compound & system & functional & remark & result \\
\hline
dissociation of adsorbed CH$_2$C(C)C into adsorbed CHC(C)C and H on Ni(111) & - & rev-vdW-DF2 & - & C-H distance in the transition state (breaking bond) 1.80 Å; magnitude of the transition state's imaginary frequency (rigid slab) 822 cm-1; net Bader charge on the adsorbate in the transition state -1.08 e; zero-point correction to the forward barrier -0.17 eV \\
cyclo[C(CCH$_2$)CHCH(O)CHCH]* → cyclo[C(CCH)CHCH(O)CHCH]* + H* on Ru(10$\bar{1}$1) & - & rev-vdW-DF2 & - & C-H distance in the transition state (breaking bond) 1.58 Å; magnitude of the transition state's imaginary frequency (rigid slab) 885 cm-1; net Bader charge on the adsorbate in the transition state -1.32 e; zero-point correction to the forward barrier -0.13 eV \\
the reaction CH3CNCH3* → CH3NCCH2* + H* on Si-terminated IrSi(011) (axes b < a < c) & - & rev-vdW-DF2 & - & C-H distance in the transition state (breaking bond) 1.71 Å; magnitude of the transition state's imaginary frequency (rigid slab) 572 cm-1; net Bader charge on the adsorbate in the transition state -0.66 e; zero-point correction to the forward barrier -0.17 eV \\
the reaction Rh(C2H4)2(Cp)* → Rh(cyclo[CCHCHCHCH])(C2H4)2* + H* on Rh(211) precovered with 15.7 H per nm² & 1.78 nm² cell & rev-vdW-DF2 & - & C-H distance in the transition state (breaking bond) 1.58 Å; magnitude of the transition state's imaginary frequency (rigid slab) 798 cm-1; net Bader charge on the adsorbate in the transition state 0.23 e; zero-point correction to the forward barrier -0.18 eV \\
the reaction CH3CNCH* → CH3CNC* + H* on Ni-terminated δ-Ni2Si(100) (axes b < a < c) & - & rev-vdW-DF2 & - & C-H distance in the transition state (breaking bond) 1.68 Å; magnitude of the transition state's imaginary frequency (rigid slab) 670 cm-1; net Bader charge on the adsorbate in the transition state -0.60 e; zero-point correction to the forward barrier -0.15 eV \\
reaction chd* → cyclo[CH2CHCHCHCHCH]* + H* on Ru/Si-terminated CsCl-type RuSi(110) & chd: 1,3-cyclohexadiene & rev-vdW-DF2 & - & C-H distance in the transition state (breaking bond) 1.65 Å; magnitude of the transition state's imaginary frequency (rigid slab) 847 cm-1; net Bader charge on the adsorbate in the transition state -0.26 e; zero-point correction to the forward barrier -0.22 eV \\
the reaction CH3CCH2* → CH2CCH2* + H* on Al-terminated θ-CuAl2(001) & - & rev-vdW-DF2 & - & C-H distance in the transition state (breaking bond) 1.70 Å; magnitude of the transition state's imaginary frequency (rigid slab) 857 cm-1; net Bader charge on the adsorbate in the transition state -2.19 e; zero-point correction to the forward barrier -0.15 eV \\
the reaction CH3NH2* → CH2NH2* + H* on Al-terminated RuAl(100) & - & rev-vdW-DF2 & - & C-H distance in the transition state (breaking bond) 1.47 Å; magnitude of the transition state's imaginary frequency (rigid slab) 1337 cm-1; net Bader charge on the adsorbate in the transition state -0.64 e; zero-point correction to the forward barrier -0.18 eV \\
dissociation of adsorbed CHNH$_2$ into adsorbed CNH$_2$ and H on Mo(321) & - & rev-vdW-DF2 & - & C-H distance in the transition state (breaking bond) 1.38 Å; magnitude of the transition state's imaginary frequency (rigid slab) 464 cm-1; net Bader charge on the adsorbate in the transition state -0.91 e; zero-point correction to the forward barrier -0.15 eV \\
the reaction cyclo[CH(O)CH2CH2CHCHCH2CH2CH]* + O* → cyclo[CCH(O)CH2CH2CHCHCH2CH2]* + OH* on Ir(111) & - & rev-vdW-DF2 & - & C-H distance in the transition state (breaking bond) 1.32 Å; H-O distance in the transition state (forming bond) 1.27 Å; magnitude of the transition state's imaginary frequency (rigid slab) 1388 cm-1; net Bader charge on the adsorbate in the transition state -1.07 e; zero-point correction to the forward barrier -0.08 eV \\
dissociation of CH$_3$CH$_2$CH$_3$* into CH$_3$CH$_2$CH$_2$* and H* on Si-terminated hexagonal MoSi$_2$(10$\bar{1}$1) & - & rev-vdW-DF2 & - & C-H distance in the transition state (breaking bond) 1.67 Å; magnitude of the transition state's imaginary frequency (rigid slab) 593 cm-1; net Bader charge on the adsorbate in the transition state -0.46 e; zero-point correction to the forward barrier -0.15 eV \\
the reaction Ni(Cp)* → Ni(cyclo[CCHCHCHCH])* + H* on Ni/Si-terminated NiSi(010) (axes b < a < c) & - & rev-vdW-DF2 & - & C-H distance in the transition state (breaking bond) 1.75 Å; magnitude of the transition state's imaginary frequency (rigid slab) 840 cm-1; net Bader charge on the adsorbate in the transition state -1.02 e; zero-point correction to the forward barrier -0.16 eV \\
reaction iPr-amd* → CH3CH(CH2)NC(CH3)NCH(CH3)CH3* + H* on Al/Co-terminated CoAl(110) & iPr-amd: N,N'-diisopropylacetamidinate & rev-vdW-DF2 & the program warned about an electronic state & C-H distance in the transition state (breaking bond) 1.45 Å; magnitude of the transition state's imaginary frequency (rigid slab) 916 cm-1; net Bader charge on the adsorbate in the transition state -1.47 e; zero-point correction to the forward barrier -0.15 eV \\
the reaction CH3CHCH* → CH3CCH* + H* on Si-terminated Mo3Si(110) & - & rev-vdW-DF2 & - & C-H distance in the transition state (breaking bond) 1.66 Å; magnitude of the transition state's imaginary frequency (rigid slab) 764 cm-1; net Bader charge on the adsorbate in the transition state -1.25 e; zero-point correction to the forward barrier -0.17 eV \\
cyclo[CCHCHCHCHCH]* → cyclo[CCHCHCCHCH]* + H* on W(110) & - & rev-vdW-DF2 & - & C-H distance in the transition state (breaking bond) 1.54 Å; magnitude of the transition state's imaginary frequency (rigid slab) 1216 cm-1; net Bader charge on the adsorbate in the transition state -1.59 e; zero-point correction to the forward barrier -0.18 eV \\
surface step CH$_3$N(C)CHCN(CH)CH$_3$* + O* → CH$_3$N(C)CHCN(C)CH$_3$* + OH* on the (0001) face of cobalt & - & rev-vdW-DF2 & - & C-H distance in the transition state (breaking bond) 1.42 Å; H-O distance in the transition state (forming bond) 1.27 Å; magnitude of the transition state's imaginary frequency (rigid slab) 1552 cm-1; net Bader charge on the adsorbate in the transition state -1.67 e; zero-point correction to the forward barrier -0.13 eV \\
C$_2$H$_2$* → CHC* + H* on N/Ti-terminated TiN(100) & - & rev-vdW-DF2 & - & C-H distance in the transition state (breaking bond) 1.36 Å; magnitude of the transition state's imaginary frequency (rigid slab) 1060 cm-1; net Bader charge on the adsorbate in the transition state -0.22 e; zero-point correction to the forward barrier -0.18 eV \\
CH$_2$N* → HCN* + H* on Co/Si-terminated CoSi(100) & - & rev-vdW-DF2 & - & C-H distance in the transition state (breaking bond) 1.64 Å; magnitude of the transition state's imaginary frequency (rigid slab) 523 cm-1; net Bader charge on the adsorbate in the transition state -0.39 e; zero-point correction to the forward barrier -0.22 eV \\
CHNH$_2$* decomposition to CNH$_2$* + H* on the Si termination of C49-TiSi$_2$(021) in the a < c < b cell setting & - & rev-vdW-DF2 & - & C-H distance in the transition state (breaking bond) 1.58 Å; magnitude of the transition state's imaginary frequency (rigid slab) 1051 cm-1; net Bader charge on the adsorbate in the transition state -1.29 e; zero-point correction to the forward barrier -0.17 eV \\
the reaction CH3CHCH2* + O* → CH2CHCH2* + OH* on Cu(111) & - & rev-vdW-DF2 & - & C-H distance in the transition state (breaking bond) 1.36 Å; H-O distance in the transition state (forming bond) 1.23 Å; magnitude of the transition state's imaginary frequency (rigid slab) 1200 cm-1; net Bader charge on the adsorbate in the transition state -0.83 e; zero-point correction to the forward barrier -0.14 eV \\